CuInGaO4 in P2/m / r²SCAN / theoretical minimum direct band gap 0.51 eV
Sc2RhSi2 (scandium rhodium silicide) in C2/c, #15 / r²SCAN / net magnetization 0.0 Bohr magnetons per atom
La2IrAu in P21/m / r²SCAN / formation energy -0.9 eV per atom
Ba4Nb5O11 (barium niobium oxide) in P4/mmm, #123 / r²SCAN / atomic volume 15 Å^3/atom
Cs2HgTe in Fm-3m / HSE06 / theoretical bandgap 2.4 eV
NaTi2O4 (sodium titanium oxide) in Pmmn, #59 / r2SCAN+U / formation energy -3.0 eV per atom
Cs2PtC2 (cesium platinum carbide) in P-3m1, #164 / r²SCAN / formation energy -0.2 eV per atom
AlTeI7 in Pc, #7 / r2SCAN+D4 / ΔE for I(s) release 0.18 eV per atom
Sc2TiRh5Al2 in R-3m / r²SCAN / density ρ 7.92 g/cc / E_hull (compound itself excluded from the hull) 16 meV atom⁻¹ / cohesive energy E_c 5.81 eV per atom / total DOS at the Fermi energy 0.44 per eV per atom
Co2(AsO4)F in I4_1/amd, #141 / r2SCAN+U+rVV10 / density ρ 4.70 g/cc
FeCo2Be intermetallic in Fm-3m, #225, double counting: fixed, kelvin: 600 / PBEsol+DMFT at 600 K with a fixed double counting, paramagnetic / DMFT-calculated electronic gap of the paramagnet 0.0 eV / maximum persistent local magnetic moment along one axis in the paramagnetic state (DMFT) 2.3 μB / largest DMFT instantaneous local moment m_inst along the spin quantisation axis 2.61 μB
Ag2EuF6 (silver europium fluoride) in P321, #150 / r²SCAN / total DOS at the Fermi energy 0.61 per eV per atom